First-principles data

formula; symmetry; functional; result
Tl2Fe2Br7 (thallium iron bromide); Cm; r2SCAN+U+rVV10; "average atomic basin volume of thallium from Bader analysis 32.6 Å^3; average atomic basin volume of iron from Bader analysis 15.0 Å^3; average atomic basin volume of bromine from Bader analysis 39.1 Å^3"
GdCuSb2 (gadolinium copper antimonide); P4/nmm; r2SCAN meta-GGA; "average atomic basin volume of gadolinium from Bader analysis 18.5 Å^3; average atomic basin volume of copper from Bader analysis 15.0 Å^3; average atomic basin volume of antimony from Bader analysis 29.6 Å^3"
SrMgZnF6; P-31c; r2SCAN meta-GGA; "average atomic basin volume of strontium from Bader analysis 17.6 Å^3; average atomic basin volume of magnesium from Bader analysis 4.4 Å^3; average atomic basin volume of zinc from Bader analysis 8.5 Å^3; average atomic basin volume of fluorine from Bader analysis 15.7 Å^3"
La3Al4Ge2 (lanthanum aluminum germanide); C2/m; r2SCAN meta-GGA; "average atomic basin volume of lanthanum from Bader analysis 24.6 Å^3; average atomic basin volume of aluminum from Bader analysis 17.1 Å^3; average atomic basin volume of germanium from Bader analysis 33.1 Å^3"